DFT results

1. LuZr2N3 [I4/mmm]: MACE-MPA-0 (machine-learned potential) isotropic shear modulus μ (Hill approximation) 147.2 GPa, polycrystalline Young's modulus (Hill) 363.6 GPa, C11 428.1 GPa, C12 157.5 GPa, C13 104.1 GPa, C33 473.8 GPa
2. Sc₄GaN₅ [Immm, no. 71]: PET-OMAD-S (machine-learned potential) isotropic shear modulus μ (Hill approximation) 142.0 GPa, polycrystalline Young's modulus (Hill) 343.3 GPa, VRH Poisson's ratio 0.209, aggregate compressional wave velocity VP 8.871 km s⁻¹, isotropic aggregate VS 5.383 km s⁻¹, Debye temperature (elastic) 800.5 K
3. Ba₂PtSe [P4/mmm, no. 123]: PET-MAD-S 1.6 (machine-learned potential) isotropic shear modulus μ (Hill approximation) 22.00 GPa, polycrystalline Young's modulus (Hill) 55.79 GPa, C11 70.05 GPa, C12 37.42 GPa, C13 14.49 GPa, C33 88.07 GPa
4. Al4N3P [P-43m]: PET-OMAD-S (machine-learned potential) isotropic shear modulus μ (Hill approximation) 72.46 GPa, polycrystalline Young's modulus (Hill) 188.5 GPa, C11 217.6 GPa, C12 127.6 GPa, C44 99.72 GPa, VRH Poisson's ratio 0.301
5. Cr₁₀MnCu [C2/m, no. 12]: SevenNet-l3i5 (machine-learned potential) isotropic shear modulus μ (Hill approximation) 63.20 GPa, polycrystalline Young's modulus (Hill) 172.1 GPa, maximum phonon frequency at Γ (simulation cell) 337.8 1/cm, mixing energy relative to Cr₅Cu and Cr₅Mn in the Cmmm structure 8.606 meV/atom, VRH Poisson's ratio 0.361, aggregate compressional wave velocity VP 6.166 km s⁻¹
6. Tl2SnSTe2 [P3m1]: PET-OMAD-S (machine-learned potential) isotropic shear modulus μ (Hill approximation) 12.42 GPa, polycrystalline Young's modulus (Hill) 33.99 GPa, C11 57.75 GPa, C12 37.62 GPa, C13 34.30 GPa, C33 59.98 GPa
7. Ti₅Ga [Cmmm, no. 65]: SevenNet-0 (machine-learned potential) (remark: doubtful: it relaxed to a cell whose proportions differ from the given one's by over 8%) isotropic shear modulus μ (Hill approximation) 10.58 GPa, polycrystalline Young's modulus (Hill) 30.79 GPa, VRH Poisson's ratio 0.456, aggregate compressional wave velocity VP 5.030 km s⁻¹, isotropic aggregate VS 1.437 km s⁻¹, Debye temperature (elastic) 190.8 K
8. Zr₈FeNiCo₂ [P422, no. 89]: PET-OMat-S (machine-learned potential) isotropic shear modulus μ (Hill approximation) 17.39 GPa, polycrystalline Young's modulus (Hill) 49.62 GPa, maximum phonon frequency at Γ (simulation cell) 223.8 1/cm, mixing energy relative to Zr₄FeCo and Zr₄NiCo in the I422 structure 0.078 meV/atom, VRH Poisson's ratio 0.426, aggregate compressional wave velocity VP 4.350 km s⁻¹
9. Te₃Se₅O₁₈ [R3, no. 146]: MACE-MPA-0+D3(BJ) (machine-learned potential) isotropic shear modulus μ (Hill approximation) 17.47 GPa, polycrystalline Young's modulus (Hill) 46.24 GPa, maximum phonon frequency at Γ (simulation cell) 766.0 1/cm, mixing energy relative to Te₄O₉ and Se₄O₉ in the R3̄ structure 35.30 meV/atom, VRH Poisson's ratio 0.323
10. Cd6Te4SSe [Cm]: Stillinger-Weber (force field) isotropic shear modulus μ (Hill approximation) 23.83 GPa, polycrystalline Young's modulus (Hill) 61.10 GPa, maximum phonon frequency at Γ (simulation cell) 338.6 1/cm, mixing energy relative to Cd₆S₅Se and Cd₆Te₅Se in the P31m structure 7.198 meV/atom, VRH Poisson's ratio 0.282, aggregate compressional wave velocity VP 3.694 km s⁻¹
11. Zr₃Cu₂NiGa₃ [P6̄2m, no. 189]: PET-OMat-S (machine-learned potential) isotropic shear modulus μ (Hill approximation) 62.87 GPa, polycrystalline Young's modulus (Hill) 161.0 GPa, C11 196.8 GPa, C12 69.93 GPa, C13 100.7 GPa, C33 162.1 GPa
12. Pd₂CuAl₃ [P3̄m1, no. 164]: MACE-MPA-0 (machine-learned potential) isotropic shear modulus μ (Hill approximation) 34.61 GPa, polycrystalline Young's modulus (Hill) 95.98 GPa, C11 217.5 GPa, C12 111.7 GPa, C13 90.17 GPa, C33 251.0 GPa
13. Zr₃IrZnNiAl₃ [P6̄, no. 174]: PET-OMat-S (machine-learned potential) (remark: doubtful: it relaxed to a cell whose proportions differ from the given one's by over 8%) isotropic shear modulus μ (Hill approximation) 50.35 GPa, polycrystalline Young's modulus (Hill) 133.4 GPa, C11 199.6 GPa, C12 60.81 GPa, C13 119.9 GPa, C33 139.0 GPa
14. K₃Cu₃Sb₂ [R3̄m, no. 166]: DFT (LDA) isotropic shear modulus μ (Hill approximation) 13.03 GPa, polycrystalline Young's modulus (Hill) 33.71 GPa, C11 45.38 GPa, C12 18.68 GPa, C13 16.86 GPa
15. Ba₅SrS₂Se₄ [C2/m, no. 12]: MACE-MPA-0+D3(BJ) (machine-learned potential) isotropic shear modulus μ (Hill approximation) 25.72 GPa, polycrystalline Young's modulus (Hill) 64.43 GPa, maximum phonon frequency at Γ (simulation cell) 215.9 1/cm, mixing energy relative to Ba₃SSe₂ and Sr₃SSe₂ in the P3̄m1 structure 6.759 meV/atom, VRH Poisson's ratio 0.253, aggregate compressional wave velocity VP 4.065 km s⁻¹
16. Cs5CuO2Te [P4/mmm]: GAM isotropic shear modulus μ (Hill approximation) 6.33 GPa, polycrystalline Young's modulus (Hill) 16.76 GPa, C11 26.94 GPa, C12 8.45 GPa, C13 12.08 GPa
17. NaLi₂P [Fm3̄m, no. 225]: PET-OMat-S (machine-learned potential) isotropic shear modulus μ (Hill approximation) 26.66 GPa, polycrystalline Young's modulus (Hill) 65.26 GPa, VRH Poisson's ratio 0.224, aggregate compressional wave velocity VP 6.362 km s⁻¹, isotropic aggregate VS 3.795 km s⁻¹, Debye temperature (elastic) 504.7 K
18. Ca₂Co₃Ag [R3̄m, no. 166]: MACE-MPA-0 (machine-learned potential) isotropic shear modulus μ (Hill approximation) 33.56 GPa, polycrystalline Young's modulus (Hill) 87.49 GPa, C11 128.4 GPa, C12 65.03 GPa, C13 41.93 GPa, C33 117.7 GPa
19. Ag₃Te₂ [P4mm, no. 99]: SevenNet-0 (machine-learned potential) isotropic shear modulus μ (Hill approximation) 6.16 GPa, polycrystalline Young's modulus (Hill) 17.63 GPa, C11 56.63 GPa, C12 33.49 GPa, C13 37.12 GPa, C33 60.31 GPa
20. HfNbCN [I41md]: PET-MAD-S 1.6 (machine-learned potential) isotropic shear modulus μ (Hill approximation) 152.4 GPa, polycrystalline Young's modulus (Hill) 374.6 GPa, C11 547.3 GPa, C12 89.93 GPa, C13 76.02 GPa, C33 498.9 GPa
21. Ga₆AlAsSb₆ [Imm2, no. 44]: DFT-PBEsol isotropic shear modulus μ (Hill approximation) 32.35 GPa, polycrystalline Young's modulus (Hill) 80.92 GPa, VRH Poisson's ratio 0.251, Vickers hardness (empirical model) 4.885 GPa, aggregate compressional wave velocity VP 4.260 km s⁻¹
22. Ag₄SSe [P4mm, no. 99]: MACE-MPA-0 (machine-learned potential) isotropic shear modulus μ (Hill approximation) 8.92 GPa, polycrystalline Young's modulus (Hill) 23.30 GPa, C11 55.20 GPa, C12 16.51 GPa, C13 8.16 GPa, C33 23.23 GPa
23. Na₃In₃Se₂S₄ [C2/m, no. 12]: DFT-PBEsol isotropic shear modulus μ (Hill approximation) 24.75 GPa, polycrystalline Young's modulus (Hill) 63.13 GPa, maximum phonon frequency at Γ (simulation cell) 267.1 1/cm, mixing energy relative to NaInSe₂ and NaInS₂ in the P3̄m1 structure 5.603 meV/atom, VRH Poisson's ratio 0.275, aggregate compressional wave velocity VP 4.247 km s⁻¹
24. Sn₂Bi₂STe₄ [P3̄m1, no. 164]: rVV10 isotropic shear modulus μ (Hill approximation) 21.51 GPa, polycrystalline Young's modulus (Hill) 54.06 GPa, C11 71.43 GPa, C12 21.40 GPa, C13 26.02 GPa
25. MnRh₂Al₃ [P4/mmm, no. 123]: DFT (r2SCAN) (remark: doubtful) isotropic shear modulus μ (Hill approximation) 100.4 GPa, polycrystalline Young's modulus (Hill) 247.9 GPa, C11 301.7 GPa, C12 71.02 GPa, C13 116.8 GPa, C33 199.5 GPa
26. PbGeSi₆ [R3m, no. 160]: PET-MAD-S 1.6 (machine-learned potential) isotropic shear modulus μ (Hill approximation) 41.04 GPa, polycrystalline Young's modulus (Hill) 103.6 GPa, C11 132.1 GPa, C12 46.71 GPa, C13 39.26 GPa, C33 140.4 GPa
27. SrSnSO₆ [P312, no. 149]: DFT-PBEsol isotropic shear modulus μ (Hill approximation) 51.37 GPa, polycrystalline Young's modulus (Hill) 133.6 GPa, C11 250.3 GPa, C12 126.2 GPa, C13 53.73 GPa
28. CaInO2Br [C2/m]: MACE-MPA-0 (machine-learned potential) isotropic shear modulus μ (Hill approximation) 17.72 GPa, polycrystalline Young's modulus (Hill) 47.49 GPa, VRH Poisson's ratio 0.340, aggregate compressional wave velocity VP 4.028 km s⁻¹, isotropic aggregate VS 1.983 km s⁻¹, Debye temperature (elastic) 245.6 K
29. Sc3IrGaAl2Ge2 [Amm2]: PET-OMat-S (machine-learned potential) isotropic shear modulus μ (Hill approximation) 66.33 GPa, polycrystalline Young's modulus (Hill) 163.6 GPa, VRH Poisson's ratio 0.234, aggregate compressional wave velocity VP 5.542 km s⁻¹, isotropic aggregate VS 3.268 km s⁻¹, Debye temperature (elastic) 413.6 K
30. Ba₃Hf₂TiO₉ [P3̄m1, no. 164]: SevenNet-0 (machine-learned potential) isotropic shear modulus μ (Hill approximation) 95.79 GPa, polycrystalline Young's modulus (Hill) 239.5 GPa, C11 288.1 GPa, C12 96.40 GPa, C13 95.69 GPa, C33 287.2 GPa
31. IrRhCdGa [F4̄3m, no. 216]: PET-OMAD-S (machine-learned potential) isotropic shear modulus μ (Hill approximation) 60.85 GPa, polycrystalline Young's modulus (Hill) 165.5 GPa, C11 259.3 GPa, C12 164.9 GPa, C44 72.14 GPa, VRH Poisson's ratio 0.360
32. WCo2Ni [I4/mmm]: SevenNet-0 (machine-learned potential) isotropic shear modulus μ (Hill approximation) 70.76 GPa, polycrystalline Young's modulus (Hill) 193.3 GPa, C11 285.2 GPa, C12 221.5 GPa, C13 213.4 GPa, C33 295.9 GPa